Computed values

With r2SCAN on HSE06 geometries, we obtain for Mo in an interstitial position (Mo<sub>i</sub>) in m-hafnium oxide (charge -1, spin 1/2, about C1 symmetry, nucleus: O with 4 Hf at 2.12 to 2.33 Å and 1 Mo at 2.36 Å, 2.36 Å from the atom with the most spin) (remark: in a test radical the isotropic part was over 25% off the all-electron value) an a<sub>iso</sub>(¹⁷O) of -14.4 MHz and an anisotropic ¹⁷O hyperfine coupling constant b (A∥ = a + 2b) of 1.07 MHz.

Calculations on the reaction O-H* + Si2H6 → O-SiH3* + SiH4 (first ligand exchange) on amorphous SiO2 with 4.1 OH per nm² (1.45 nm² cell) with rev-vdW-DF2//r2SCAN+rVV10 (remark: not checked against measurements; one patch of a glass that a learned potential made) yield an adsorption energy prior to reaction, negative for binding of -0.52 eV, an energy of the separated products relative to the separated reactants of -1.02 eV, a reaction energy to the adsorbed product state, referenced to the separated reactants, before desorption of -1.32 eV and a product desorption energy of 0.30 eV.

With r2SCAN+rVV10, we obtain for a single F adatom on bare NiSi(010), in the setting Pnma, whose b is the shortest axis (remark: not checked against measurements; probably depends on the cell's size; the thin slab distorts; the surface is metastable, as it has a lower form) an adatom binding energy relative to the free atom (negative = bound) of -5.542 eV.

With r2SCAN+rVV10//rev-vdW-DF2, we obtain for the reaction Rh(chd)* → Rh(cyclo[CH2CHCHCHCHCH])* + H* on Rh(211) (chd: 1,3-cyclohexadiene) (remark: this method puts whole depositions too far uphill; the slab's lower magnetic state isn't used) a reaction energy for separately adsorbed reactants and products of -0.55 eV.

With r2SCAN-D4/SMD//B3LYP-D4, we obtain for the aqueous oxidation of the Ge-Si bond of Ge(SiH3)(OH)2-SiH3 (a cluster model of SiGe) by H2O2 (no further explicit waters, etchant at 1 mol/L, one-step oxidation) (remark: this method missed its lab check) a reactant-complex free energy at 25 °C, referenced to the free reactants of 15.4 kJ mol⁻¹, a Gibbs energy of the transition state relative to the separated reactants (Ge-O forms, Si-O forms, Ge-Si breaks, O-O breaks and H transfer, 25 °C) of 88.9 kJ/mol and a free energy of the product complex with respect to the isolated reactants at 25 °C of -443.2 kJ mol⁻¹.

Calculations on OCHNCHCO on Cu(111) with rev-vdW-DF2 yield a net adsorbate charge (Bader partitioning of the electron density) of -1.13 e, a ΔΦ upon adsorption (1 adsorbate per 0.9 nm²) of -0.23 eV and a wavenumber of the stiffest harmonic adsorbate mode of 3014 cm⁻¹.

With r2SCAN ΔSCF on r2SCAN+rVV10 geometries, we obtain for a C atom (in CH3; bonded to 3 H, and to Si of the surface) of reacted Pt(MeCp)Me3 (split into C8H13Pt (on Si) and CH3 (on Si)) on clean Si(100)-p(2×2) surface with asymmetric dimers (surface coverage 0.85 nm⁻²) (remark: its lab check passed, but had no case like this; other products may be lower) a binding energy E<sub>b</sub> of the carbon 1s level with respect to the vacuum level of the surface without adsorbates (calibrated to one measured line) of 289.10 eV.

Calculations on the gas-phase reaction Sr(guan)2 → Sr(guan) + guan (guan: N,N'-diisopropyl-2-dimethylamidoguanidinato) with a collision-limit estimate on PBE0-D3(BJ) (remark: not checked against measurements) yield a log10(k∞,max/s⁻¹) at 200 °C of -20.5, a log10(k∞,max/s⁻¹) at 300 °C of -13.1 and a log10(k∞,max/s⁻¹) at 400 °C of -8.0.

Calculations on CH<sub>3</sub>CH<sub>2</sub>CHC adsorbed on CoSi(100) exposing both Co and Si atoms with rev-vdW-DF2 (remark: this method missed its lab check) yield a formation energy w.r.t. CH<sub>4</sub>(g) + H<sub>2</sub>(g) of 3.37 eV.

With ωB97M-V//ωB97X-D3(BJ), we obtain for the gas-phase dissociative ionization e⁻ + Sn(dmamp) → Sn + dmamp⁺ (rearranged) + 2 e⁻ (dmamp: 1-dimethylamino-2-methyl-2-propoxo) (remark: not checked against measurements; an atom's spin-orbit lowering may be too small) a 0 K thermochemical threshold energy of 8.37 eV.

With HSE06+rVV10 on r2SCAN+rVV10 geometries, we obtain for one Na atom on free-standing pristine monolayer 1H-WS2 (remark: not checked against measurements) an activation energy for penetration of the sheet from the site where it lands of 8.84 eV.

Calculations on calcium-doped ZrO<sub>2</sub> in the polar Pca2_1 phase, Ca on 3.12% of cation sites with compensating V_O on 1.56% of O sites ((111) epitaxial film, biaxial strain of -2%, alloy modelled by one Zr<sub>31</sub>CaO<sub>63</sub> SQS, spatially uniform switching where the spacer layers turn polar and the polar layers turn into spacers) with r2SCAN+rVV10 (remark: not checked against measurements) yield a polarisation switching barrier of 39.7 meV per formula unit, an E<sub>reversed</sub> − E<sub>initial</sub> (dopants fixed in place) of 28.3 meV per formula unit, a P<sub>s</sub> along c (ΔP/2) of 52.0 μC cm⁻² and a P<sub>s</sub> (⊥ film plane) of 31.0 μC cm⁻².

Calculations on H<sub>3</sub>PO<sub>4</sub>-induced aluminum–nitrogen bond cleavage in [Al(OH)<sub>3</sub>–NH<sub>2</sub>]⁻(aq) (a molecular model of AlN under basic conditions) (3 extra explicit H2O, [etchant] = 1 M, incoming ligand coordinates to the metal first) with ωB97M-V/SMD//B3LYP-D4 (remark: this method missed its lab check; the change with temperature is unreliable; the metal has fewer neighbors than in many solids, so may react far more easily than its film; the metal may hold too few waters; ωB97M-V's barriers on metals are below measured ones) yield a ΔG‡ at 80 °C (maximum rise in G from the reactants or any prior minimum) of 20.8 kJ mol⁻¹, a log10 of the per-bond transition state theory rate in s⁻¹ at 80 °C in 1 M etchant of 9.8, a ΔG‡ at 160 °C (maximum rise in G from the reactants or any prior minimum) of 19.2 kJ mol⁻¹ and a log10 of the per-bond transition state theory rate in s⁻¹ at 160 °C in 1 M etchant of 10.6.

Calculations on EtOH adsorbed on TiN(111), with a full layer of NH in the places of the next N (coverage 1.08 per nm², intact) with RPA@PBEsol//r2SCAN+rVV10 (remark: not checked against measurements; an idealized termination) yield an adsorption energy (negative if bound) of -0.36 eV.

Calculations on Sr<sub>4</sub>In<sub>2</sub>N (I4<sub>1</sub>/amd) (r2SCAN-optimized geometry) with hybrid DFT (HSE06) yield an average Fermi velocity of 4.31 ×10⁵ m/s.

Calculations on the wet-etch step in which aqueous HF<sub>2</sub>⁻ cleaves SiF<sub>3</sub>-H at the Si-H bond (3 additional explicit H₂O, etchant at 1 mol L⁻¹, alternative pathway (associative) rather than the lowest found) with ωB97M-V/C-PCM//B3LYP-D4 (remark: this method missed its lab check; rough, as a constrained structure stands in for a saddle) yield a ΔG‡ at 25 °C (maximum rise in G from the reactants or any prior minimum) of 35.4 kJ mol⁻¹.